When a surface Si atom (bonded to 3 Si, and to N of the adsorbate; 0.4 Å below the adsorbate-free surface's top heavy atom) beside reacted SiH2(NHtBu)2 (split into C8H21N2Si (on Si) and H (on Si)) on clean Si(100)-p(2×2) with buckled dimers (coverage 0.42 per nm²) is calculated with r²SCAN+rVV10 (remark: other products may be lower), the shortest Si–Si bond length is 2.35 angstrom, the largest bonded Si–Si distance is 2.39 angstrom and the Si–N(ads) bond length is 1.95 angstrom.